formula & symmetry & theory & remark & result & experiment \\
\hline
monoclinic ScMo$_{2}$O$_{6}$ & P2$_{1}$, #4 & Boltzmann equation in the hybrid HSE06 & without scattering by spins & ratio of largest to smallest principal lattice thermal conductivity at room temperature from the phonon Boltzmann equation at the HSE06 level 1.23; smallest principal value of the HSE06 BTE lattice thermal conductivity tensor at room temperature 8.69 W/mK; average lattice thermal conductivity at room temperature (HSE06) 9.6 W/mK & - \\
triclinic MgMn$_{2}$(PO$_{4}$)$_{2}$ & P$\bar{1}$, #2 & Boltzmann equation in the hybrid HSE06 & without scattering by spins & ratio of largest to smallest principal lattice thermal conductivity at room temperature from the phonon Boltzmann equation at the HSE06 level 1.58; smallest principal value of the HSE06 BTE lattice thermal conductivity tensor at room temperature 2.98 W/mK; mean phonon thermal conductivity at room temperature from Boltzmann transport with the HSE06 hybrid functional 3.78 W/mK & - \\
double perovskite strontium copper tellurate & - & Boltzmann equation in the hybrid HSE06 & without scattering by spins & ratio of largest to smallest principal lattice thermal conductivity at room temperature from the phonon Boltzmann equation at the HSE06 level 1.28; smallest principal value of the HSE06 BTE lattice thermal conductivity tensor at room temperature 1.76 W/mK; average lattice thermal conductivity at room temperature (HSE06) 2.1 W/mK & - \\
monoclinic Ca$_{11}$Fe$_{2}$N$_{10}$ & Cm, #8 & Boltzmann equation in the hybrid HSE06 & without scattering by spins & ratio of largest to smallest principal lattice thermal conductivity at room temperature from the phonon Boltzmann equation at the HSE06 level 1.79; smallest principal value of the HSE06 BTE lattice thermal conductivity tensor at room temperature 2.02 W/mK; average lattice thermal conductivity at room temperature (HSE06) 2.71 W/mK & - \\
monoclinic Sn$_{5}$Se$_{7}$ & C2/m, #12 & Boltzmann equation in the hybrid HSE06+D3 & without scattering by electrons & ratio of largest to smallest principal lattice thermal conductivity at room temperature from the phonon Boltzmann equation at the HSE06 level 2.83; smallest principal value of the HSE06 BTE lattice thermal conductivity tensor at room temperature 0.62 W/mK; average lattice thermal conductivity at room temperature (HSE06) 1 W/mK & - \\
monoclinic BaCaCrF$_{7}$ & P2$_{1}$/c, #14 & Boltzmann equation in the hybrid HSE06 & without scattering by spins & ratio of largest to smallest principal lattice thermal conductivity at room temperature from the phonon Boltzmann equation at the HSE06 level 1.26; smallest principal value of the HSE06 BTE lattice thermal conductivity tensor at room temperature 0.86 W/mK; average lattice thermal conductivity at room temperature (HSE06) 0.97 W/mK & - \\
monoclinic AgHg$_{2}$InSe$_{4}$ & Cm, #8 & Boltzmann equation in the hybrid HSE06 & k-mesh untested & ratio of largest to smallest principal lattice thermal conductivity at room temperature from the phonon Boltzmann equation at the HSE06 level 1.49; smallest principal value of the HSE06 BTE lattice thermal conductivity tensor at room temperature 0.37 W/mK; mean phonon thermal conductivity at room temperature from Boltzmann transport with the HSE06 hybrid functional 0.45 W/mK & - \\
MgAlCrO4 & Imma & Boltzmann equation in the hybrid HSE06 & without scattering by spins & ratio of largest to smallest principal lattice thermal conductivity at room temperature from the phonon Boltzmann equation at the HSE06 level 1.16; smallest principal value of the HSE06 BTE lattice thermal conductivity tensor at room temperature 38.43 W/mK; average lattice thermal conductivity at room temperature (HSE06) 42.1 W/mK & - \\
orthorhombic HfAsTe & Immm, #71 & Boltzmann equation in the hybrid HSE06 & without scattering by electrons; metallic, and in good metals electrons carry most of the heat; the lattice part leaves out scattering by electrons, so may be too high & ratio of largest to smallest principal lattice thermal conductivity at room temperature from the phonon Boltzmann equation at the HSE06 level 1.44; smallest principal value of the HSE06 BTE lattice thermal conductivity tensor at room temperature 11.27 W/mK; average lattice thermal conductivity at room temperature (HSE06) 14.3 W/mK & - \\
CaSnO3 & R-3 & Boltzmann equation in the hybrid HSE06 & - & ratio of largest to smallest principal lattice thermal conductivity at room temperature from the phonon Boltzmann equation at the HSE06 level 1.46; smallest principal value of the HSE06 BTE lattice thermal conductivity tensor at room temperature 9.13 W/mK; average frequency-normalised phonon broadening at room temperature at the HSE06 level 1.5 %; mean phonon thermal conductivity at room temperature from Boltzmann transport with the HSE06 hybrid functional 11.92 W/mK & CaSnO3 (Pnma): thermal conductivity 0.0302 W/(cm K) (ceramic, 317.9 K, sample density 5.08 g/cm3, water absorption 0.57%, longitudinal heat flow) \\
hexagonal Ca$_{5}$V$_{3}$O$_{13}$ & P6$_{3}$/m, #176 & Boltzmann equation in the hybrid HSE06 & without scattering by spins & ratio of largest to smallest principal lattice thermal conductivity at room temperature from the phonon Boltzmann equation at the HSE06 level 1.18; smallest eigenvalue of the HSE06 κ$_{l}$ tensor at room temperature 1.85 W/mK; mean phonon thermal conductivity at room temperature from Boltzmann transport with the HSE06 hybrid functional 1.96 W/mK & - \\
Zn2NiSeO6 & C2/c & Boltzmann equation in the hybrid HSE06 & without scattering by spins & ratio of largest to smallest principal lattice thermal conductivity at room temperature from the phonon Boltzmann equation at the HSE06 level 1.40; smallest principal value of the HSE06 BTE lattice thermal conductivity tensor at room temperature 10.34 W/mK; mean phonon thermal conductivity at room temperature from Boltzmann transport with the HSE06 hybrid functional 12.75 W/mK; orientation-averaged phonon thermal conductivity at room temperature for a crystallite size of 20 nm, calculated with the HSE06 hybrid functional 2.97 W/mK & - \\
tetragonal LiCa$_{2}$FeN$_{2}$ & P4$_{2}$/mnm, #136 & Boltzmann equation in the hybrid HSE06 & without scattering by spins & ratio of largest to smallest principal lattice thermal conductivity at room temperature from the phonon Boltzmann equation at the HSE06 level 1.24; smallest principal value of the HSE06 BTE lattice thermal conductivity tensor at room temperature 7.03 W/mK; average lattice thermal conductivity at room temperature (HSE06) 8.15 W/mK & - \\
rhombohedral La$_{3}$MoO$_{6}$ & R$\bar{3}$, #148 & Boltzmann equation in the hybrid HSE06 & without scattering by spins & ratio of largest to smallest principal lattice thermal conductivity at room temperature from the phonon Boltzmann equation at the HSE06 level 1.48; smallest principal value of the HSE06 BTE lattice thermal conductivity tensor at room temperature 4.94 W/mK; average lattice thermal conductivity at room temperature (HSE06) 6.52 W/mK & - \\
VO & Pmmn & Boltzmann equation in the hybrid HSE06 & without scattering by spins & ratio of largest to smallest principal lattice thermal conductivity at room temperature from the phonon Boltzmann equation at the HSE06 level 1.37; smallest principal value of the HSE06 BTE lattice thermal conductivity tensor at room temperature 49.38 W/mK; average lattice thermal conductivity at room temperature (HSE06) 58.3 W/mK & - \\
monoclinic CuMg$_{5}$O$_{6}$ & C2/m, #12 & Boltzmann equation in the hybrid HSE06 & without scattering by spins & ratio of largest to smallest principal lattice thermal conductivity at room temperature from the phonon Boltzmann equation at the HSE06 level 1.21; smallest principal value of the HSE06 BTE lattice thermal conductivity tensor at room temperature 12.13 W/mK; average lattice thermal conductivity at room temperature (HSE06) 13.8 W/mK & - \\
spinel ZnFe$_{2}$O$_{4}$ & Fd$\bar{3}$m, #227 & Boltzmann equation in the hybrid HSE06 & without scattering by spins & ratio of largest to smallest principal lattice thermal conductivity at room temperature from the phonon Boltzmann equation at the HSE06 level 1.00; smallest principal value of the HSE06 BTE lattice thermal conductivity tensor at room temperature 17.49 W/mK; mean phonon thermal conductivity at room temperature from Boltzmann transport with the HSE06 hybrid functional 17.49 W/mK; orientation-averaged phonon thermal conductivity at room temperature for a crystallite size of 20 nm, calculated with the HSE06 hybrid functional 4.1 W/mK & thermal conductivity 6.28 W/(m K) (spinel, 298 K, approximate) \\
rhombohedral ZnInAsSe & R3m, #160 & Boltzmann equation in the hybrid HSE06 & - & ratio of largest to smallest principal lattice thermal conductivity at room temperature from the phonon Boltzmann equation at the HSE06 level 1.04; smallest principal value of the HSE06 BTE lattice thermal conductivity tensor at room temperature 9.38 W/mK; average frequency-normalised phonon broadening at room temperature at the HSE06 level 1.6 %; mean phonon thermal conductivity at room temperature from Boltzmann transport with the HSE06 hybrid functional 9.52 W/mK & - \\
tetragonal Ca$_{2}$LaSnN & P4/mmm, #123 & Boltzmann equation in the hybrid HSE06 & without scattering by electrons; metallic, and in good metals electrons carry most of the heat; the lattice part leaves out scattering by electrons, so may be too high & ratio of largest to smallest principal lattice thermal conductivity at room temperature from the phonon Boltzmann equation at the HSE06 level 1.06; smallest principal value of the HSE06 BTE lattice thermal conductivity tensor at room temperature 2.74 W/mK; mean phonon thermal conductivity at room temperature from Boltzmann transport with the HSE06 hybrid functional 2.79 W/mK; orientation-averaged phonon thermal conductivity at room temperature for a crystallite size of 50 nm, calculated with the HSE06 hybrid functional 2.2 W/mK & - \\
monoclinic GeV$_{3}$O$_{9}$ & Cc, #9 & Boltzmann equation in the hybrid HSE06 & without scattering by spins & ratio of largest to smallest principal lattice thermal conductivity at room temperature from the phonon Boltzmann equation at the HSE06 level 1.29; smallest principal value of the HSE06 BTE lattice thermal conductivity tensor at room temperature 1.84 W/mK; mean phonon thermal conductivity at room temperature from Boltzmann transport with the HSE06 hybrid functional 2.06 W/mK; orientation-averaged phonon thermal conductivity at room temperature for a crystallite size of 50 nm, calculated with the HSE06 hybrid functional 1.7 W/mK & - \\
orthorhombic In$_{2}$VO$_{5}$ & Pna2$_{1}$, #33 & Boltzmann equation in the hybrid HSE06 & without scattering by spins, k-mesh untested & ratio of largest to smallest principal lattice thermal conductivity at room temperature from the phonon Boltzmann equation at the HSE06 level 1.35; smallest principal value of the HSE06 BTE lattice thermal conductivity tensor at room temperature 3.96 W/mK; mean phonon thermal conductivity at room temperature from Boltzmann transport with the HSE06 hybrid functional 4.78 W/mK; orientation-averaged phonon thermal conductivity at room temperature for a crystallite size of 50 nm, calculated with the HSE06 hybrid functional 2.8 W/mK & - \\
Mg2Ga2Te5 & P-3m1 & Boltzmann equation in the hybrid HSE06+D3 & relaxed again to a volume 10% smaller than its try's & ratio of largest to smallest principal lattice thermal conductivity at room temperature from the phonon Boltzmann equation at the HSE06 level 3.84; relative coherence contribution to the lattice thermal conductivity at room temperature (BTE, HSE06) 3.15 %; mean relative phonon linewidth at room temperature (BTE, HSE06) 2.14 %; smallest principal value of the HSE06 BTE lattice thermal conductivity tensor at room temperature 1.10 W/mK; mean phonon thermal conductivity at room temperature from Boltzmann transport with the HSE06 hybrid functional 3.18 W/mK; orientation-averaged phonon thermal conductivity at room temperature for a crystallite size of 50 nm, calculated with the HSE06 hybrid functional 2 W/mK & - \\
wolframite NiWO$_{4}$ & - & Boltzmann equation in the hybrid HSE06 & without scattering by spins & ratio of largest to smallest principal lattice thermal conductivity at room temperature from the phonon Boltzmann equation at the HSE06 level 1.85; smallest principal value of the HSE06 BTE lattice thermal conductivity tensor at room temperature 5.68 W/mK; mean phonon thermal conductivity at room temperature from Boltzmann transport with the HSE06 hybrid functional 7.77 W/mK; orientation-averaged phonon thermal conductivity at room temperature for a crystallite size of 20 nm, calculated with the HSE06 hybrid functional 3.48 W/mK & - \\
monoclinic Gd$_{2}$HgO$_{4}$ & C2/m, #12 & Boltzmann equation in the hybrid HSE06 & without scattering by spins & ratio of largest to smallest principal lattice thermal conductivity at room temperature from the phonon Boltzmann equation at the HSE06 level 1.49; smallest eigenvalue of the HSE06 κ$_{l}$ tensor at room temperature 3.71 W/mK; mean phonon thermal conductivity at room temperature from Boltzmann transport with the HSE06 hybrid functional 4.69 W/mK & - \\
orthorhombic Sr$_{2}$Cu$_{3}$O$_{5}$ & Cmmm, #65 & Boltzmann equation in the hybrid HSE06 & without scattering by spins & ratio of largest to smallest principal lattice thermal conductivity at room temperature from the phonon Boltzmann equation at the HSE06 level 2.00; smallest principal value of the HSE06 BTE lattice thermal conductivity tensor at room temperature 4.45 W/mK; average lattice thermal conductivity at room temperature (HSE06) 6.45 W/mK & - \\
monoclinic Mn$_{5}$O$_{8}$ & C2/m, #12 & Boltzmann equation in the hybrid HSE06 & without scattering by spins & ratio of largest to smallest principal lattice thermal conductivity at room temperature from the phonon Boltzmann equation at the HSE06 level 1.79; smallest principal value of the HSE06 BTE lattice thermal conductivity tensor at room temperature 9.50 W/mK; mean phonon thermal conductivity at room temperature from Boltzmann transport with the HSE06 hybrid functional 13.86 W/mK; orientation-averaged phonon thermal conductivity at room temperature for a crystallite size of 50 nm, calculated with the HSE06 hybrid functional 6.8 W/mK & - \\
orthorhombic Zr$_{3}$PdC & Cmcm, #63 & Boltzmann equation in the hybrid HSE06 & without scattering by electrons; metallic, and in good metals electrons carry most of the heat; the lattice part leaves out scattering by electrons, so may be too high & ratio of largest to smallest principal lattice thermal conductivity at room temperature from the phonon Boltzmann equation at the HSE06 level 2.35; smallest principal value of the HSE06 BTE lattice thermal conductivity tensor at room temperature 4.36 W/mK; average lattice thermal conductivity at room temperature (HSE06) 7.5 W/mK & - \\
triclinic SnV$_{3}$O$_{8}$ & P1, #1 & Boltzmann equation in the hybrid HSE06 & without scattering by spins & ratio of largest to smallest principal lattice thermal conductivity at room temperature from the phonon Boltzmann equation at the HSE06 level 1.51; smallest principal value of the HSE06 BTE lattice thermal conductivity tensor at room temperature 7.00 W/mK; mean phonon thermal conductivity at room temperature from Boltzmann transport with the HSE06 hybrid functional 9.19 W/mK & - \\
orthorhombic SnVO$_{4}$ & Cmmm, #65 & Boltzmann equation in the hybrid HSE06 & without scattering by spins & ratio of largest to smallest principal lattice thermal conductivity at room temperature from the phonon Boltzmann equation at the HSE06 level 1.86; smallest principal value of the HSE06 BTE lattice thermal conductivity tensor at room temperature 12.94 W/mK; average lattice thermal conductivity at room temperature (HSE06) 18.46 W/mK & - \\
monoclinic HfVO$_{4}$ & C2/m, #12 & Boltzmann equation in the hybrid HSE06 & without scattering by spins & ratio of largest to smallest principal lattice thermal conductivity at room temperature from the phonon Boltzmann equation at the HSE06 level 1.90; smallest principal value of the HSE06 BTE lattice thermal conductivity tensor at room temperature 5.10 W/mK; average lattice thermal conductivity at room temperature (HSE06) 7.3 W/mK & - \\
trigonal FeAs$_{2}$O$_{6}$ & P$\bar{3}$1m, #162 & Boltzmann equation in the hybrid HSE06 & without scattering by spins & ratio of largest to smallest principal lattice thermal conductivity at room temperature from the phonon Boltzmann equation at the HSE06 level 2.71; smallest principal value of the HSE06 BTE lattice thermal conductivity tensor at room temperature 8.07 W/mK; average lattice thermal conductivity at room temperature (HSE06) 16.88 W/mK & - \\
orthorhombic VOF & Pmn2$_{1}$, #31 & Boltzmann equation in the hybrid HSE06 & without scattering by spins & ratio of largest to smallest principal lattice thermal conductivity at room temperature from the phonon Boltzmann equation at the HSE06 level 1.62; smallest principal value of the HSE06 BTE lattice thermal conductivity tensor at room temperature 8.96 W/mK; average lattice thermal conductivity at room temperature (HSE06) 11.1 W/mK & - \\